Simulation summary

At the SOGGA level, W2Ru5Ir in Amm2 shows an electronic DOS in a window of about ±0.2 eV centered on the Fermi energy of 0.860 states/eV per atom.